Q: What does DFT (r2SCAN) give for a Ti(Al) center in monoclinic ordered Sc0.125Al0.875N in #8 (alloy with ordered site occupancy, 2a crystallographic site with 4 adjacent nitrogen atoms, 1.91 Å away on average)?
A: The distance from the Ti atom to its nearest neighbour, N (charge +1) is 1.90 Å, the displacement of the Ti atom from the lattice site (charge +1) is 0.04 Å, the distance from the Ti atom to its nearest neighbour, N (charge 0) is 1.99 Å, the displacement of the Ti atom from the lattice site (charge 0) is 0.16 Å, the distance from the Ti atom to its nearest neighbour, N (charge -1) is 2.01 Å and the displacement of the Ti atom from the lattice site (charge -1) is 0.22 Å.

Q: What does DD-RSH-CAM give for a Ti(B) center in c-BN?
A: The distance from the Ti atom to its nearest neighbour, N (charge +1) is 1.79 Å, the displacement of the Ti atom from the lattice site (charge +1) is 0.02 Å, the distance from the Ti atom to its nearest neighbour, N (charge 0) is 1.83 Å, the displacement of the Ti atom from the lattice site (charge 0) is 0.02 Å, the distance from the Ti atom to its nearest neighbour, N (charge -1) is 1.88 Å and the displacement of the Ti atom from the lattice site (charge -1) is 0.01 Å.

Task: estimate the DFT (r2SCAN) result for a Ti(i) center in wurtzite InN.
Answer: distance from the Ti atom to its nearest neighbour, N (charge +4) 1.90 Å

Task: estimate the DFT (r2SCAN) result for Ti on Ga's site in wurtzite GaN in P63mc.
Answer: distance from the Ti atom to its nearest neighbour, N (charge +1) 1.94 Å, displacement of the Ti atom from the lattice site (charge +1) 0.03 Å, distance from the Ti atom to its nearest neighbour, N (charge 0) 1.97 Å and displacement of the Ti atom from the lattice site (charge 0) 0.07 Å